First-principles data

Calculations on a Ga atom (bonded to 6 O; 3.94 Å from the defect) at interstitial H (charge +1; as a hydroxyl; nearest metals Ga at 2.6 Å, Ga at 2.6 Å, Ga at 2.7 Å, Ga at 3.1 Å and In at 3.3 Å) in a-InGaO (In:Ga = 1:2) with DFT (r2SCAN) (remark: such values missed their lab check; a learned potential made the glass; includes a lasting rearrangement of the glass) yield a C_Q(⁷¹Ga) of 8.5 MHz and a quadrupole asymmetry parameter η of 0.52.
With DFT (r2SCAN), we obtain for a Ga atom (neighbours O at 1.87, 1.90, 1.96 and 1.98 Å; H at 1.61 Å; nearest metal Ga at 2.75 Å; 1.61 Å from the defect) at an O vacancy with two H 3.9 and 4.1 Å away (charge 0; as two H on metals; the missing O was bonded to 3 Ga; the metals nearest to the vacant site are Ga at 2.1 Å, Ga at 2.1 Å, Ga at 2.8 Å, Ga at 2.9 Å and Ga at 2.9 Å) in a-InGaO (In:Ga = 1:5) (remark: such values missed their lab check; a learned potential made the glass; includes a lasting rearrangement of the glass) a C_Q(⁷¹Ga) of -26.3 MHz and a quadrupole asymmetry parameter η of 0.51.
Calculations on a Ga atom (with a share of the trapped electrons; neighbours O at 1.87, 1.90 and 2.02 Å; nearest metal Zn at 2.52 Å; 3.63 Å from the defect) at interstitial H (charge -1; as a hydroxyl; nearest metals Ga at 2.4 Å, In at 2.8 Å, Zn at 2.9 Å, Zn at 3.0 Å and Ga at 3.6 Å) in amorphous 3:2:1 indium-gallium-zinc oxide with HSE06 on r²SCAN geometries (remark: such values missed their lab check; a learned potential made the glass; it may ionize in a larger cell; metals trap two of the electrons, and in HSE06 such forms are almost never as stable as charge +1; includes a lasting rearrangement of the glass) yield a C_Q(⁷¹Ga) of 25.3 MHz and a quadrupole asymmetry parameter η of 0.82.
With DFT (r2SCAN), we obtain for a Ga atom (bonded to 4 O; 3.80 Å from the defect) at an O vacancy holding two H (charge +2; as one H on metal and a hydroxyl; the missing O was bonded to 4 Zn; nearest metals Zn at 1.9 Å, Zn at 1.9 Å, Zn at 2.0 Å, Zn at 2.0 Å and Ga at 3.6 Å) in amorphous 5:1:6 indium-gallium-zinc oxide (remark: such values missed their lab check; a learned potential made the glass) a C_Q(⁷¹Ga) of -10.0 MHz and a quadrupole asymmetry parameter η of 0.88.
With DFT (r2SCAN), we obtain for a Ga atom (with a share of the trapped electrons; neighbours O at 1.84, 1.88 and 1.88 Å; nearest metal In at 2.51 Å; 3.6 Å from the defect) at interstitial H (charge -1; as a hydroxyl; nearest metals Zn at 2.3 Å, Zn at 2.4 Å, In at 2.6 Å, Ga at 2.6 Å and Ga at 2.7 Å) in amorphous In-Ga-Zn oxide (In:Ga:Zn = 2:3:1) (remark: such values missed their lab check; a learned potential made the glass; metals trap two of the electrons, and in HSE06 such forms are almost never as stable as charge +1; includes a lasting rearrangement of the glass) a C_Q(⁷¹Ga) of -10.1 MHz and a quadrupole asymmetry parameter η of 0.30.
Calculations on a Ga atom (bonded to 5 O at 1.82 to 2.10 Å) in amorphous 1:1:4 indium-gallium-zinc oxide (sample 6, generated by quenching, no defect introduced) with HSE06 on r²SCAN geometries (remark: such values missed their lab check; a learned potential made the glass) yield a C_Q(⁷¹Ga) of -23.4 MHz.
Calculations on a Ga atom (bonded to 4 O at 1.79 to 1.90 Å) in a-GaZnO (Ga:Zn = 1:2) (sample 6, generated by quenching, no defect introduced) with HSE06 on r²SCAN geometries (remark: such values missed their lab check; a learned potential made the glass) yield a C_Q(⁷¹Ga) of -20.6 MHz.
With LAK on r²SCAN geometries, we obtain for a Ga atom (bonded to 4 O; 3.90 Å from the defect) at an O vacancy holding two H (charge +2; as one H on metal and a hydroxyl; the missing O was bonded to 3 In and 1 Ga; nearest metals In at 2.1 Å, Ga at 2.2 Å, In at 2.2 Å, In at 2.5 Å and In at 3.4 Å) in a-InGaO (In:Ga = 3:1) (remark: such values missed their lab check; a learned potential made the glass) a C_Q(⁷¹Ga) of -15.7 MHz.
With LAK on r²SCAN geometries, we obtain for a Ga atom (bonded to 4 O; 2.91 Å from the defect) at an O vacancy (charge +2; the missing O was bonded to 2 Ga and 1 Zn; nearest metals Zn at 2.6 Å, Ga at 2.9 Å, Ga at 3.0 Å, Zn at 3.1 Å and Zn at 3.2 Å) in amorphous 1:1:2 indium-gallium-zinc oxide (remark: such values missed their lab check; a learned potential made the glass; includes a lasting rearrangement of the glass) a C_Q(⁷¹Ga) of 35.3 MHz.
Calculations on a Ga atom (bonded to 4 O; 3.70 Å from the defect) at an O vacancy holding one H (charge +1; as H on metal; the missing O was bonded to 3 Ga; nearest metals Ga at 1.8 Å, Ga at 2.3 Å, Ga at 3.1 Å, Zn at 3.1 Å and Ga at 3.5 Å) in a-GaZnO (Ga:Zn = 5:1) with DFT (r2SCAN) (remark: such values missed their lab check; a learned potential made the glass) yield a C_Q(⁷¹Ga) of -18.4 MHz and a quadrupole asymmetry parameter η of 0.35.
Calculations on a Ga atom (bonded to 4 O; to 5 O without the defect; 2.14 Å from the defect) at an O vacancy (charge +2; the missing O was bonded to 1 In and 2 Ga; nearest metals Ga at 2.1 Å, Ga at 2.2 Å, In at 2.3 Å, Ga at 3.2 Å and In at 3.5 Å) in a-InGaO (In:Ga = 2:1) with HSE06 on r²SCAN geometries (remark: such values missed their lab check; a learned potential made the glass; the sign means little, as η is near 1) yield a C_Q(⁷¹Ga) of -20.7 MHz.
With DFT (r2SCAN), we obtain for a Ga atom (bonded to 4 O; 3.96 Å from the defect) at an O vacancy with one H 3.4 Å away (charge -1; as H on metal; the missing O was bonded to 3 In and 1 Ga; the metals nearest to the vacant site are Ga at 1.5 Å, Zn at 1.9 Å, Ga at 2.2 Å, Zn at 3.2 Å and Ga at 3.3 Å) in amorphous InGaZnO4 (remark: such values missed their lab check; a learned potential made the glass; metals trap two of the electrons, and in HSE06 such forms are almost never as stable as charge +1) a C_Q(⁷¹Ga) of -14.2 MHz and a quadrupole asymmetry parameter η of 0.57.
With DFT (r2SCAN), we obtain for a Ga atom (bonded to 4 O; 3.85 Å from the defect) at interstitial H (charge +1; as a hydroxyl; nearest metals Zn at 2.5 Å, Zn at 2.6 Å, Zn at 2.6 Å, Zn at 2.7 Å and Zn at 2.7 Å) in amorphous Ga-Zn oxide (Ga:Zn = 1:5) (remark: such values missed their lab check; a learned potential made the glass; includes a lasting rearrangement of the glass; the sign means little, as η is near 1) a C_Q(⁷¹Ga) of 8.2 MHz and a quadrupole asymmetry parameter η of 0.94.
With LAK on r²SCAN geometries, we obtain for a Ga atom (bonded to 4 O; 3.19 Å from the defect) at an O vacancy holding one H (charge +1; as H on metal; the missing O was bonded to 3 Ga; nearest metals Ga at 1.8 Å, Ga at 2.1 Å, Ga at 2.4 Å, Ga at 3.2 Å and Ga at 3.5 Å) in Ga$_{2}$O$_{3}$ (amorphous) (remark: such values missed their lab check; a learned potential made the glass) a C_Q(⁷¹Ga) of 15.8 MHz.
Calculations on a Ga atom (bonded to 4 O; 2.66 Å from the defect) at an O vacancy (charge 0; the missing O was bonded to 2 Ga and 2 Zn; nearest metals Ga at 1.5 Å, Zn at 1.6 Å, Zn at 2.3 Å, Ga at 2.7 Å and Ga at 3.5 Å) in amorphous 1:3:6 indium-gallium-zinc oxide with DFT (r2SCAN) (remark: such values missed their lab check; a learned potential made the glass) yield a C_Q(⁷¹Ga) of -32.8 MHz and a quadrupole asymmetry parameter η of 0.72.
Calculations on a Ga atom (bonded to 4 O; 3.74 Å from the defect) at an O vacancy holding one H (charge +1; as H on metal; the missing O was bonded to 2 Ga and 1 Zn; nearest metals Ga at 2.1 Å, Zn at 2.4 Å, Ga at 2.5 Å, Ga at 2.6 Å and Zn at 3.2 Å) in a-GaZnO (Ga:Zn = 2:1) with LAK on r²SCAN geometries (remark: such values missed their lab check; a learned potential made the glass; the sign means little, as η is near 1) yield a C_Q(⁷¹Ga) of 19.2 MHz.
With DFT (r2SCAN), we obtain for a Ga atom (bonded to 4 O; 3.38 Å from the defect) at interstitial H (charge +1; as a hydroxyl; nearest metals Zn at 2.4 Å, Ga at 2.4 Å, In at 2.6 Å, In at 2.6 Å and In at 2.7 Å) in amorphous In-Ga-Zn oxide (In:Ga:Zn = 1:2:1) (remark: such values missed their lab check; a learned potential made the glass) a C_Q(⁷¹Ga) of 16.8 MHz and a quadrupole asymmetry parameter η of 0.07.
With DFT (r2SCAN), we obtain for a Ga atom (bonded to 4 O; 3.14 Å from the defect) at interstitial H (charge -1; as H on metal; nearest metals Zn at 1.7 Å, In at 1.8 Å, Zn at 2.8 Å, Ga at 3.1 Å and In at 3.2 Å) in amorphous In-Ga-Zn oxide (In:Ga:Zn = 3:1:1) (remark: such values missed their lab check; a learned potential made the glass; usually not the lowest form at this charge) a C_Q(⁷¹Ga) of 15.1 MHz and a quadrupole asymmetry parameter η of 0.58.
With HSE06 on r²SCAN geometries, we obtain for a Ga atom (bonded to 5 O; 3.96 Å from the defect) at an O vacancy holding one H (charge -1; as H on metal; the missing O was bonded to 1 In, 1 Ga and 2 Zn; nearest metals Zn at 1.9 Å, Zn at 2.0 Å, Ga at 2.2 Å, In at 2.2 Å and Ga at 3.4 Å) in amorphous In-Ga-Zn oxide (In:Ga:Zn = 1:4:1) (remark: such values missed their lab check; a learned potential made the glass; metals trap two of the electrons, and in HSE06 such forms are almost never as stable as charge +1; includes a lasting rearrangement of the glass; the sign means little, as η is near 1) a C_Q(⁷¹Ga) of 7.9 MHz.
Calculations on a Ga atom (bonded to 4 O; 3.60 Å from the defect) at interstitial H (charge -1; as H on metal; nearest metals In at 1.9 Å, In at 2.0 Å, Zn at 2.5 Å, In at 3.0 Å and In at 3.6 Å) in amorphous 10:1:1 indium-gallium-zinc oxide with HSE06 on r²SCAN geometries (remark: such values missed their lab check; a learned potential made the glass; usually not the lowest form at this charge) yield a C_Q(⁷¹Ga) of -19.6 MHz.
Calculations on a Ga atom (bonded to 4 O; 2.71 Å from the defect) at interstitial H (charge -1; as a hydroxyl; nearest metals Zn at 2.6 Å, In at 2.6 Å, Ga at 2.6 Å, Zn at 2.6 Å and Ga at 2.7 Å) in amorphous 5:1:3 indium-gallium-zinc oxide with DFT (r2SCAN) (remark: such values missed their lab check; a learned potential made the glass; it may ionize in a larger cell; metals trap two of the electrons, and in HSE06 such forms are almost never as stable as charge +1; includes a lasting rearrangement of the glass) yield a C_Q(⁷¹Ga) of -21.0 MHz and a quadrupole asymmetry parameter η of 0.82.
Calculations on a Ga atom (bonded to 4 O; 3.36 Å from the defect) at an O vacancy (charge 0; the missing O was bonded to 2 Ga and 1 Zn; nearest metals Ga at 1.3 Å, Zn at 1.9 Å, Ga at 2.7 Å, Zn at 2.8 Å and In at 3.4 Å) in amorphous 2:1:2 indium-gallium-zinc oxide with DFT (r2SCAN) (remark: such values missed their lab check; a learned potential made the glass; includes a lasting rearrangement of the glass) yield a C_Q(⁷¹Ga) of -18.6 MHz and a quadrupole asymmetry parameter η of 0.27.